DFT results

When C3H2F3N3S [P21/c] is calculated with HSE, the computed smallest direct gap is 4.28 eV and the computed electronic band gap E_g with SOC included is 4.25 eV.
When C20H22CuO4 [P-1, No. 2] is calculated with r²SCAN+rVV10, the 2p orbital population per O atom (occupied states) is 4.7 and the DOS-weighted average of E − E_VBM over occupied O 2p states is -4.18 eV.
We ran r²SCAN+U on CrTiF6 [I4/mmm] and found that its cell volume per atom is 15.5 Å³/atom.
We ran r²SCAN on Ag1 Al3 Mg1 [P-1, No. 2] and found that its interband contribution to ε_2 at 0.5 eV is 153, its interband contribution to ε_2 at 0.75 eV is 98, its interband contribution to ε_2 at 1 eV is 68, its interband contribution to ε_2 at 1.25 eV is 55, its interband contribution to ε_2 at 1.5 eV is 43 and its interband contribution to ε_2 at 2 eV is 27.
When Cl6 Sr2 V1 [P2_1/c, No. 14] is calculated with HSE, the computed smallest direct gap is 4.45 eV.
When B4 Ga1 Na3 O9 [P2_1/m, No. 11] is calculated with r²SCAN, the elastic tensor component C11 is 118 GPa, the elastic tensor component C12 is 34.8 GPa, the elastic tensor component C13 is 42.3 GPa, the elastic tensor component C22 is 131 GPa, the elastic tensor component C23 is 31.6 GPa and the elastic tensor component C33 is 114 GPa.
We ran r²SCAN on Pd4 Sc2 Sn3 [P-3m1, No. 164] and found that its first-neighbor distance r(Pd–Sn) is 2.69 Å and its first-neighbor distance r(Sc–Pd) is 2.75 Å.
When Au2 Ir1 La3 Mg3 [P-62m, No. 189] is calculated with r²SCAN (remark: metallic, and in good metals electrons carry most of the heat), the K/μ is 3.31, the v_l is 3.39 km/s, the v_t is 1.57 km/s, the mean sound velocity v_m is 1.77 km/s, the Debye characteristic temperature is 181 K and the κ_min is 0.43 W/m·K.
We ran r²SCAN on LaYPd5Si2 [P4/mmm] and found that its Fermi-level DOS projected onto La 5d orbitals (per eV per La atom) is 0.21, its Fermi-level DOS projected onto La 4f orbitals (per eV per La atom) is 0.035, its Fermi-level DOS projected onto Y 4d orbitals (per eV per Y atom) is 0.63, its Fermi-level DOS projected onto Pd 4d orbitals (per eV per Pd atom) is 0.18 and its Fermi-level DOS projected onto Si 3p orbitals (per eV per Si atom) is 0.39.
We ran r²SCAN+rVV10 on C24H28EuLiN8S4 [C2] and found that its saturation magnetization is 0.098 T.
We ran r²SCAN on Al1 Co1 Pt6 [P4/mmm, No. 123] and found that its cell volume per atom is 14.6 Å³/atom.
We ran r²SCAN on ZrIrP [P21/m] and found that its first-neighbor distance r(Ir–P) is 2.38 Å and its first-neighbor distance r(Zr–P) is 2.66 Å.
We ran r²SCAN on Ga2Ge2O7 [C2/m] and found that its m_e* along a is 0.28 m_0, its conduction-band effective mass normal to the (001) plane is 0.29 m_0 and its electron effective mass along [010] is 0.30 m_0.
When C10H32CoN6O16S2 [P-1, No. 2] is calculated with r²SCAN+U+rVV10 shifted to the HSE06 gap, the refractive index for 589 nm light polarised at an angle of 35° to the b-axis is 1.51, the refractive index at 589 nm in a direction 7° from the a axis is 1.70 and the n (λ = 589 nm, E at 40° to c) is 1.73.
We ran r²SCAN on Cu5Ga [C2/m] and found that its free-carrier plasma energy without interband screening is 8.63 eV, its lowest bare plasma energy over all polarisations is 8.44 eV, its first (lowest) plasmon energy is 11.91 eV, its −ε′/ε″ (633 nm) is 3.3, its solar absorptance of an opaque sample is 19 % and its daylight transmission at 10 nm thickness is 49 %.
We ran r²SCAN on As1 O1 Pt1 Y1 [P4/nmm, No. 129] and found that its computed bandgap is 0.00 eV.
We ran r²SCAN on Pd6 Sc1 Sn2 [C2/m, No. 12] and found that its real dielectric function ε_1(633 nm) is -4.6 and its ε_2 at 633 nm is 15.
When Al2 Ru1 [I4/mmm, No. 139] is calculated with r²SCAN, the bulk resistivity times mean free path along the axis where the product is largest is 454 ×10⁻¹⁶ Ω m².
When Au1 Te2 Zr1 [Amm2, No. 38] is calculated with r²SCAN+rVV10, the bulk resistivity times mean free path along the axis where the product is largest is 124 ×10⁻¹⁶ Ω m².
We ran r²SCAN on Ba3 Br1 O10 P3 [P2_12_12_1, No. 19] and found that its Bader volume averaged over Ba sites is 24.8 Å3, its Bader volume averaged over P sites is 2.8 Å3, its Bader volume averaged over O sites is 16.1 Å3 and its Bader volume averaged over Br sites is 39.1 Å3.
We ran r²SCAN+rVV10 shifted to the HSE06 gap on C2H3N3S [P2_1/c, No. 14] and found that its threshold energy for direct absorption of 1 per micrometer is 4.55 eV, its computed E_onset − E_g is 0.02 eV, its threshold energy for direct absorption of 10 per micrometer is 4.61 eV, its direct optical absorption coefficient α at λ = 589 nm is 0.00 per μm and its ideal solar cell efficiency for a 0.5 μm thick absorber with direct absorption only is 0.0 %.
We ran r²SCAN on As2 Ba1 Zn2 [P-3m1, No. 164] and found that its zz component of the Ba electric-field-gradient tensor in its principal axis system is -5.76 ×10²¹ V/m², its η_Q(Ba) is 0.00, its magnitude of the Ba quadrupole coupling constant is 32.9 MHz, its max. NQR freq. (Ba) is 16.4 MHz, its zz component of the Zn electric-field-gradient tensor in its principal axis system is 0.41 ×10²¹ V/m² and its η_Q(Zn) is 0.00.
When Ni12SnGe3 [P4/mmm] is calculated with r²SCAN, the bulk modulus K is 207 GPa.
When MnF3 [P321] is calculated with HSE, the computed bandgap is 2.59 eV.
We ran r²SCAN on A15 Ta3Sn and found that its 5d orbital population per Ta atom (occupied states) is 4.1, its band center ε_5d − E_F of occupied Ta states is -1.89 eV, its 5s orbital population per Sn atom (occupied states) is 1.2, its band center ε_5s − E_F of occupied Sn states is -8.60 eV, its 5p orbital population per Sn atom (occupied states) is 3.0 and its band center ε_5p − E_F of occupied Sn states is -3.58 eV.
When Ag8 Bi1 Se6 [R-3, No. 148] is calculated with r²SCAN, the ⟨q_Bader⟩(Ag) is 0.27 e, the ⟨q_Bader⟩(Bi) is 1.16 e and the ⟨q_Bader⟩(Se) is -0.55 e.
When Al1 V6 W5 [Immm, No. 71] is calculated with r²SCAN, the volume-normalized absorption cross section of a small nanosphere in water (400–700 nm) is 11 μm²/μm³ and the volume-normalized absorption cross section of a small nanosphere in water (700–1350 nm) is 3.4 μm²/μm³.
We ran r²SCAN on Ca1 F6 Fr2 Na1 [Fm-3m, No. 225] and found that its magnetic moment on the francium atom is 0.05 Bohr magnetons and its magnetic moment on the fluorine atom is 0.15 Bohr magnetons.
When Cu2 Dy1 F8 Na1 [I422, No. 97] is calculated with r²SCAN, the ΔE to next VB (same spin) is 0.00 eV.
When Ag1 O8 Rh1 S2 [C2/m, No. 12] is calculated with HSE, the computed smallest direct gap is 3.14 eV and the computed electronic band gap E_g with SOC included is 3.06 eV.
When Ge5 S28 Y12 [P1, No. 1] is calculated with r²SCAN shifted to the HSE06 gap, the n (λ = 589 nm, E at 41° to c) is 2.79, the refractive index at 589 nm in a direction 33° from the a axis is 2.80 and the refractive index for 589 nm light polarised at an angle of 40° to the b-axis is 2.84.
We ran r²SCAN on ordered Zn3In0.25Ga1.75 [R-3m, No. 166] and found that its cell volume per atom is 17.1 Å³/atom.